First-principles data

## alpha-quartz SiO2, Si-site Ir (Ir_Si), spin-polarized, total moment 2 μB at charge state -1 and 1 μB at charge state -2
DD-r²SCAN results
remark: such values missed their lab check
emission width at 0 K (electron capture at charge -1): 0.60 eV
emission width at 0 K (hole capture at charge -2): 0.57 eV

## wurtzite ZnO with Be on 8.33% of the cation sites, (0001) film at -2% biaxial strain, one quasi-random Zn44Be4O48 cell
r²SCAN+rVV10 results
volume per cation site: 21.94 Å³
c/a ratio: 1.677
mean internal parameter u: 0.3696
mean in-plane stress (positive if tensile): -4.9 GPa

## SiBr3* → SiBr2* + Br* on the Si-terminated Mo3Si(110) surface
r²SCAN+rVV10//rev-vdW-DF2 results
remark: the same calculation in rev-vdW-DF2 missed its lab check
activation barrier from the adsorbed reactant: 0.22 eV

## reaction Ru(dmbd)* → Ru(CH3C(CH)C(CH2)CH3)* + H* on Ru(0001), dmbd: 2,3-dimethylbutadiene
RPBE//rev-vdW-DF2 results
activation barrier from the adsorbed reactant: 0.98 eV

## abstraction reaction InF3 + SiH3 → InF2 + SiH3F in the gas phase
r²SCAN-D4//ωB97X-D3(BJ) results
reaction enthalpy at 298 K: -197.4 kJ/mol

## Cu (space group Fm-3m), open step along [11-2] on the (111) surface, unreconstructed, one layer high, from the vicinal (354) surface with terraces 10.1 Å wide
LDA on rescaled PBEsol geometries results
remark: such dipoles came out smaller than the few measured ones
step dipole moment per period (positive if it lowers the work function): 0.267 D

## hydrogen-terminated Si(001)-2×1 surface with SB steps in the non-rebonded configuration, reaction SiHCl(g) + H* → SiH2Cl* (insertion in a surface bond) at a surface Si atom at a step's edge, 4.73 nm² surface cell
HSE06-D3(BJ)//r²SCAN+rVV10 results
remark: not checked against measurements
activation barrier (from the adsorbed state): 0.18 eV
transition-state energy (relative to the separated reactants): -0.78 eV
reverse barrier: 1.74 eV

## Ga2O3 with an amorphous structure, O atom (bonded to 3 Ga; to 2 Ga without the defect; 2.49 Å from the defect) at interstitial H (charge -1; as H on metal; nearest metals Ga at 1.6 Å, Ga at 2.3 Å, Ga at 2.6 Å, Ga at 2.7 Å and Ga at 3.1 Å)
r2SCAN meta-GGA results
remark: not checked against measurements; a learned potential made the glass; usually not the lowest form at this charge; includes a lasting rearrangement of the glass; without the cell's charged background, about 0.2 eV higher per unit of positive charge; with the core hole its sign may differ
initial-state O 1s binding-energy shift (relative to its element's mean in the defect-free film): -0.50 eV
initial-state O 1s binding-energy shift (relative to the same atom without the defect): 0.03 eV

## [RhCl5(H2O)]²⁻ anion in water, singlet octahedral complex
B3LYP-D4/C-PCM with no outer waters results
O-H bond length of the most positive H: 0.975 Å
zero-point energy: 81.3 kJ/mol
coordination number of Rh: 6

## elementary step NHNH* → 2NH* on the Ir(111) surface
RPBE//rev-vdW-DF2 results
activation barrier from the adsorbed reactant: 1.21 eV
energy of the transition state relative to the gas-phase reactant: -0.07 eV

## gallium-doped Hf0.5Zr0.5O2 in the polar Pca2_1 phase, Ga on 6.25% of cation sites with compensating V_O on 1.56% of O sites, zero stress, single Hf15Zr15Ga2O63 SQS, lowest-energy unconstrained switching path found, 32 f.u. reversed
HSE06 on r²SCAN+rVV10 geometries results
computed band gap (at the transition state): 5.2 eV

## free pair of neutral aluminum and tantalum atoms, lowest electronic state located, positive if the negative end points away from Ta
scalar-relativistic r²SCAN results
dipole moment (1.2 Å apart): 2.00 D
dipole moment (1.3 Å apart): 2.38 D
dipole moment (1.4 Å apart): 2.47 D
dipole moment (1.5 Å apart): 2.39 D
dipole moment (1.6 Å apart): 2.12 D
dipole moment (1.8 Å apart): 1.42 D

## amorphous HfO2 with 6.7 OH per nm², SiH4 adsorbed, 1.19 nm² cell
r²SCAN+rVV10 results
remark: one patch of a glass that a learned potential made
change in the cell's dipole moment on adsorption (positive if its positive end points outward): 0.04 e Å
zero-point correction to the adsorption energy: 0.05 eV
harmonic entropy of adsorption (250 °C, 1 bar): -113 J/(mol K)

## hydrogenated amorphous silicon carbonitride (a-SiCN:H, 39 at.% H, Si36N22C28H54 cell), one He atom, closest guest–host pair He···H at 2.24 Å, in one cell's bottleneck centred 2.11 Å from the nearest atom of the glass without the guest
r²SCAN on r²SCAN+rVV10 geometries results
remark: not checked against measurements; the glass is a bond-switching model
barrier to permeation (highest point of the easiest path through the glass, relative to the free gas): 0.09 eV
barrier to diffusion (highest point of the easiest path through the glass, relative to the lowest site): 0.09 eV

## a-InGaZnO4 (cooling rate 3 K/ps), O atom (bonded to 3 In and 1 Ga at 1.84 to 2.55 Å), pristine, quenched model 7
r2SCAN meta-GGA results
remark: such values missed their lab check; a learned potential made the glass
quadrupole coupling C_Q of ¹⁷O: 3.59 MHz
field-gradient asymmetry η: 0.26

## amorphous InGaZnO_x (In/Ga/Zn molar ratio 2/3/1), In atom (bonded to 6 O; 3.18 Å from the defect) at interstitial H (charge +1; as a hydroxyl; nearest metals Ga at 2.4 Å, Ga at 2.5 Å, Ga at 2.8 Å, Ga at 2.8 Å and In at 3.2 Å)
r2SCAN meta-GGA results
remark: not checked against measurements; a learned potential made the glass; without the cell's charged background, about 0.2 eV higher per unit of positive charge; with the core hole its sign may differ
initial-state In 1s binding-energy shift (relative to its element's mean in the defect-free film): -0.05 eV
initial-state In 1s binding-energy shift (relative to the same atom without the defect): 0.27 eV

## aqueous-phase ring-opening Si–O cleavage by HF at the SiF2-O linkage of SiF2O(SiH2O) (a cluster model of strained SiO2), explicit solvation by 3 further H2O, 1 mol/L etchant, second pathway other than the lowest identified, proceeding associatively
ωB97M-V/C-PCM//B3LYP-D4 results
remark: this method missed its lab check; rough, as a constrained structure stands in for a saddle
Gibbs energy barrier at 25 °C (largest rise from the reactants or any minimum reached first): 39.4 kJ/mol

## amorphous InGaZnO_x (In/Ga/Zn molar ratio 2/2/1), O atom (bonded to 1 In and 2 Ga; 2.72 Å from the defect) at interstitial H (charge -1; as H on metal; nearest metals Zn at 1.7 Å, Ga at 1.7 Å, Ga at 3.1 Å, Ga at 3.4 Å and Zn at 3.5 Å)
LAK on r²SCAN geometries results
remark: such values missed their lab check; a learned potential made the glass; usually not the lowest form at this charge
quadrupole coupling C_Q of ¹⁷O: 5.39 MHz

## β-Si3N4 (space group P6_3/m), interstitial H atom next to an interstitial O atom (H_i–O_i), charge 0, spin 1/2, about C1 symmetry, nucleus: Si with 4 N at 1.72 to 1.74 Å, 3.04 Å from the atom with the most spin
DD-PBE0 on HSE06 geometries results
remark: this charge is never the stable one; the isotropic part lacks core polarization
isotropic ²⁹Si hyperfine coupling a: 2.20 MHz
axial ²⁹Si hyperfine coupling b (A∥ = a + 2b): -0.41 MHz

## the reaction SiH3CH2CHCH2* → CH2CHCH2* + SiH3* on Si-terminated MnP-type RhSi(011) (axes b < a < c)
rev-vdW-DF2 results
remark: it probably has a faster way to split
C-Si distance in the transition state (breaking bond): 2.25 Å
magnitude of the transition state's imaginary frequency (rigid slab): 401 cm-1
net Bader charge on the adsorbate in the transition state: -0.42 e
zero-point correction to the forward barrier: -0.06 eV

## wurtzite AlN alloyed with Er at 4.17% of the cation sites, stress-free, Al46Er2N48 SQS supercell, one configuration, monodomain
DFT (PBEsol) results
remark: not checked against measurements
elastic constant C11: 356 GPa
elastic constant C12: 135 GPa
elastic constant C13: 112 GPa
elastic constant C33: 328 GPa
elastic constant C44: 104 GPa

## gaseous Ga(MeCp)Me2, name: dimethyl(methylcyclopentadienyl)gallium
ωB97M-V//ωB97X-D3(BJ) results
remark: not checked against measurements
vertical ionization energy: 8.02 eV
adiabatic ionization energy: 7.39 eV
adiabatic electron affinity: 0.11 eV
anion vertical detachment energy: 1.15 eV

## CH3NCH2 adsorbate on the N/Ti-terminated TiN(100) facet
rev-vdW-DF2 results
remark: this method missed its lab check on binding energies
harmonic free energy of adsorption at 10 Pa (200 °C): 0.21 eV
harmonic free energy of adsorption at 10 Pa (300 °C): 0.46 eV
harmonic free energy of adsorption at 10 Pa (400 °C): 0.71 eV

## amorphous In-Zn mixed oxide with a molar In-to-Zn ratio of 1:1, O atom (bonded to 3 In and 1 Zn; 3.49 Å from the defect) at an O vacancy (charge 0; the missing O was bonded to 3 In and 1 Zn; nearest metals In at 2.0 Å, In at 2.4 Å, Zn at 2.6 Å, In at 2.8 Å and Zn at 3.4 Å)
LAK on r²SCAN geometries results
remark: such values missed their lab check; a learned potential made the glass
quadrupole coupling C_Q of ¹⁷O: -2.88 MHz